Si, point defect Zr_i, charge state +2, S = 1, approximately C_3v symmetry
functional: PBEsol on HSE06 geometries
combined contribution of all silicon atoms to the net spin magnetisation: 1.60 electrons
combined contribution of all zirconium atoms to the net spin magnetisation: 0.40 electrons

interstitial Cl in amorphous Ga-Zn oxide (Ga:Zn = 1:1), at a site where it rests at charge -1 as a chloride ion, with Cl bonded to Zn at 2.19 Å, Zn at 2.84 Å, Fermi level at the conduction band minimum, against ½Cl2
functional: r2SCAN
remark: a learned potential made the glass; not checked against measurements; one site in one model; includes a lasting rearrangement of the glass
formation energy in charge state -1: -1.96 eV

Rh (space group No. 225), Au_Rh at the (111) intrinsic stacking fault
functional: r2SCAN
remark: this method missed its lab check
Δγ per 1% of sites (dilute random solution estimate): -0.7 mJ/m²

Me-amd* + SiH* formation from SiHN(C(CH3)(NCH3))(CH3)* on a (0001)-oriented Ru surface, Me-amd: N,N'-dimethylacetamidinate
functional: RPBE//rev-vdW-DF2
remark: not checked against measurements
reaction energy E_rxn, non-interacting separate adsorbates: -0.34 eV

α-cristobalite SiO2(101) slab with single (Q3) silanols at a coverage of 4.9 nm⁻², Si atom (in a molecule with no bond to the surface; bonded to O and 3 C) of intact adsorbed SiMe3(OEt), surface coverage 0.61 nm⁻²
functional: r²SCAN ΔSCF on r²SCAN+rVV10 geometries
remark: its lab check passed, but had no case like this
E_B(Si 2p3/2) (adsorbate-free surface E_vac = 0, calibrated to one experimental line): 106.41 eV
Si 2p3/2 chemical shift referenced to the substrate's own Si 2p3/2 line: -2.23 eV
initial-state part of BE(Si 2p3/2) − BE(substrate Si 2p3/2): -1.92 eV
final-state contribution to the Si 2p3/2 core-level shift relative to the substrate peak: -0.31 eV

an extra Ru atom in amorphous Ta3N5, charge +1, mean over cells' lowest sites
functional: r2SCAN
remark: a learned potential made the glass; charge or spin leaves the guest in some cells
Q_B(Ru): 0.85 e
M_tot: 1 μB

W (space group No. 229), compressive loading in the [100] direction, uniaxial stress state
functional: PBEsol
remark: not checked against measurements
ideal strength in compression (first peak of true stress vs. strain): 48.0 GPa
compressive engineering strain at peak stress: 11 %

the gas-phase dissociative electron attachment e⁻ + LaH(NHMe)2 → LaH(NHMe) + NHMe⁻
functional: r²SCAN-D4//ωB97X-D3(BJ)
remark: not checked against measurements
thermodynamic threshold energy at 0 K: 3.30 eV